DFT results

GGA-PBEsol gives tetragonal CaZr2Ni2 [I4/mmm, #139] (remark: without LO-TO splitting) a highest phonon wavenumber at q = 0 (without LO–TO splitting) of 257 cm-1.